{"formula": "adsorbate-free amorphous Al2O3", "case": "ligand transfer O* + COF2 → O-COF* + F*, which hands F to a top Al atom (originally bonded to 3 O), A = 1.11 nm² per surface cell", "xc": "rev-vdW-DF2//r²SCAN+rVV10", "remark": "not checked against measurements; a higher saddle may lie on the way; one patch of a glass that a learned potential made; the saddle covers only a later part of the step", "activation barrier (from the adsorbed state) [eV]": 0.23, "transition-state energy (relative to the separated reactants) [eV]": -0.97}
{"formula": "otherwise clean Ge(001)-2×1", "case": "reaction I* + H* → HI(g) (recombinative desorption) at facing atoms of two dimer rows (Ge-I and Sn-H), 2.56 nm² cell", "xc": "r²SCAN+rVV10", "remark": "this method missed its lab check on barriers; no saddle was found", "activation barrier [eV]": 1.59}
{"formula": "(2×1)-O/W(110) with 1/2 ML of O at 3-fold sites", "case": "reaction H2 → H* + H* (dissociative adsorption), lateral cell area of 1.13 nm²", "xc": "rev-vdW-DF2//r²SCAN+rVV10", "remark": "r2SCAN+rVV10 missed its lab check on barriers; a barrierless path may exist", "activation barrier (from the adsorbed state) [eV]": 0.11, "transition-state energy (relative to the separated reactants) [eV]": 0.05, "reverse barrier [eV]": 0.94, "overall barrier (largest rise from any state to a later one) [eV]": 0.11}
{"formula": "amorphous SiO2 with a surface OH density of 4.1 nm⁻²", "case": "reaction O-H* + O-B(OEt)2* → (O)2B(OEt)* + EtOH (later ligand exchange; following O-H* + B(OEt)3 → O-B(OEt)2* + EtOH; the grafted B is bonded to one O of the surface), lateral cell size 1.45 nm²", "xc": "HSE06-D3(BJ)//r²SCAN+rVV10", "remark": "r2SCAN+rVV10 missed its lab check on barriers; one patch of a glass that a learned potential made", "activation barrier [eV]": 1.04, "reverse barrier (from the adsorbed products) [eV]": 0.34, "overall barrier (largest rise from any state to a later one, desorption included) [eV]": 1.04}
{"formula": "clean Si(001)-(2×1) surface", "case": "reaction Si3H8(g) → SiH(SiH3)2* + H* (dissociative adsorption) at facing atoms of two dimer rows (bare Si and bare Si), lateral cell size 2.36 nm²", "xc": "r²SCAN+rVV10", "remark": "this method missed its lab check on barriers; a state with two lone dangling bonds may have a lower, spin-polarized form; no saddle was found; the barrier from the intact adsorbed state is unknown", "activation barrier (from the start of the path) [eV]": 0.00}
{"formula": "(2×1) Si0.5Ge0.5(100) with one hydrogen atom chemisorbed on each atom of the surface dimers", "case": "etch step (*Ge)2(*GeH)SiF + HF(g) + H2O(g) → (*Ge)(*GeH)SiF2 + *GeH + H2O(g) (HF breaking the Si-Ge back bond, with H2O as the proton's relay), Si site with initial bond lengths Si-F 1.61 Å and Si-Ge 2.38, 2.39, 2.45 Å, breaking the 2.39 Å bond, 1.22 nm² cell", "xc": "HSE06-D3(BJ)//r²SCAN+rVV10", "remark": "r2SCAN+rVV10 missed its lab check on barriers; a higher saddle may lie on the way; one random arrangement of the alloy; the saddle covers only a later part of the step", "activation barrier (from the adsorbed state) [eV]": 1.14, "transition-state energy (relative to the separated reactants) [eV]": 0.33}
{"formula": "porous organosilicate glass (SiCOH) with a CH3:Si ratio of 2:3 (Si27C18O45H54 model)", "case": "reaction Si-O + CH3OH → Si-OCH3 + H-O of one molecule with one Si-O bond, for the bond with the lowest-energy transition state found", "xc": "r²SCAN+rVV10", "remark": "barely checked against measurements; the glass is a bond-switching model; probably about 0.2 eV too low, to judge by coupled cluster on molecules", "activation barrier (from the molecule's lowest state beside the bond) [eV]": 1.10}
{"formula": "amorphous AlOF", "case": "ligand transfer F* + In(CH3)3 → CH3* + InF(CH3)2, which hands CH3 to a top Al atom (originally bonded to 4 F and 2 O), A = 1.39 nm² per surface cell", "xc": "HSE06-D3(BJ)//r²SCAN+rVV10", "remark": "r2SCAN+rVV10 missed its lab check on barriers; a lower path may exist; no saddle was found; one site of one small amorphous model; the barrier may be largely the molecule's release from another site; the starting site has a lower form", "activation barrier (from the adsorbed state) [eV]": 2.44}